DFT results

Ca3La3Al2GaSi3 [C2] was studied in HSE, where its formation energy equals -0.61 eV/atom.
Within GGA-PBEsol, zincblende MgS is found to have a calculated smallest direct gap of 3.327 eV.